Calculated properties

With DFT-HSE06, we obtain for HfZrPtCo intermetallic (F-43m, cubic) an E_form of -0.8 eV atom⁻¹.

With PET-OMat-S (machine-learned potential), we obtain for MgCo2O4 (Fd-3m) a bulk modulus B0 of 185 GPa.

With SG4, we obtain for Ta4IrCu3 intermetallic (Pmmm, orthorhombic) (under uniaxial strain of +2.25% in the [010] direction, other dimensions fixed) a calculated electronic band gap of 0.0 eV.

With DFT-HSE06, we obtain for Ga2AlPSe3 (Cm, monoclinic) a calculated smallest valence-to-conduction band gap at the same k-point of 1.564 eV.

Experimentally, GaS (hexagonal (lamellar), P63/mmc) has a density of 3.86 g/cm³. With DFT-r2SCAN, we obtain for the gallium sulfide GaS (Fm-3m, cubic) a mass density of 4.761 g cm⁻³, a mean NN distance of 2.608 Å, a unit cell dimension a of 5.217 Å and an average S-site bond length (6 nearest neighbors) of 2.608 Å.

With DFT-HSE06, we obtain for the strontium gallium selenide Sr2Ga2Se5 (Ima2, orthorhombic) a calculated electronic band gap of 0.9 eV.

Calculations on the niobium cobalt nickel silicide Nb2Co3NiSi6 (R3m, rhombohedral) with MACE-MPA-0 (machine-learned potential) yield an E_form of -0.4 eV atom⁻¹.

With r2SCAN+D3(BJ), we obtain for the zirconium niobium rhenium sulfide ZrNb2ReS8 (P3m1, trigonal) (applied [1-100]–[11-20] shear of +6.75%) a density of electronic states g(E) within roughly 0.4 eV on either side of the Fermi level of 0.512 states/eV per atom, an energy relative to the unstrained structure of 11.05 meV per atom and a τ of 2.973 GPa.

With DFT-r2SCAN, we obtain for Au2HgSiSSe3 (Cm) (remark: doubtful: it relaxed to a cell whose proportions differ from the given one's by over 8%; without LO-TO splitting) a maximum zone-center phonon frequency (no LO-TO splitting) of 490 cm-1.

With DD-r2SCANH, we obtain for the strontium manganese fluoride SrMn2F6 (P-31m, trigonal) a largest local spin magnetic moment μ_spin of 4.687 μB.

With rMS-RPBEl, we obtain for TaAsS (P4/nmm, tetragonal) a density of electronic states g(E) within roughly 0.2 eV on either side of the Fermi level of 0.669 states/eV per atom.

With r2SCAN+rVV10, we obtain for the lithium rhenium iodide Li2ReI6 (P-31m, trigonal) (remark: not the ground state) a single-crystal elastic constant C33 of 21.49 GPa, a single-crystal elastic constant C44 of 3.32 GPa, a largest local spin magnetic moment μ_spin of 2.310 μB and a Voigt-Reuss-Hill Poisson ratio ν_VRH of 0.268.

With HSE06@PBE, we obtain for a free-standing 2D crystal of indium telluride InTe (in the unit cell of InSe) an E_vac − E_CBM of 3.4 eV.

With DFT-PBEsol, we obtain for CuAgGa4As2Te4 (C222, orthorhombic) a calculated electronic band gap of 0.0 eV.

Calculations on the magnesium copper phosphide MgCuP (P4/nmm, tetragonal) with PET-OMat-S (machine-learned potential) yield an E_form of -0.4 eV atom⁻¹.

With DFT-r2SCAN, we obtain for ScAlTa2O8 (P2) a median optical transition energy E_med of 8.943 eV.

Calculations on YRh2GeP (I4mm) with OFR2 (remark: doubtful: it includes the strain energy of another functional's geometry) yield an E_form of -1.0 eV atom⁻¹.

Calculations on the indium aluminum phosphide In3AlP4 (R-3m, rhombohedral) (uniaxial strain ε = -1.5% along [0001]) with DFT-PBEsol yield a volume per atom of 19 A^3/atom.

When Cu4O3 (paramelaconite, I41/amd) is measured, the optical gap is 1.75 eV (298 K, approximate, sputtered film, direct allowed transition assumed, Tauc plot). With DFT-HSE06, we obtain for paramelaconite (Cu4O3) (uniaxial strain ε = +1.5% along [100]) (remark: doubtful) a calculated electronic band gap of 1.8 eV.

With revPBE0, we obtain for C4H24Cl2N8NiO8Se4 (P-1) (on the lattice of C4H24Cl2N8NiO8S4) a largest local spin magnetic moment μ_spin of 1.692 μB.

Calculations on the lead cadmium sulfide PbCdS2 (I-42d, tetragonal) (in the unit cell of PbZnS2) with DFT-r2SCAN yield a me* of 0.43 m₀.

Calculations on NbCu8 intermetallic (I4/mmm, tetragonal) with DFT-PBEsol yield a volume per atom of 12 A^3/atom.

With SG4, we obtain for ZnPbTe2 (P4/mmm) a volume per atom of 28 A^3/atom.

With DFT-r2SCAN, we obtain for GeHfO3 (Pm-3m, cubic) (P = 6 GPa) (remark: doubtful) a reciprocal of the direction-averaged inverse hole effective mass of 1.625 m₀.